Simulation summary

* LaRhGa₃ (space group I4mm): PET-OMAD-S (machine-learned potential) volume 19.2 Å³/atom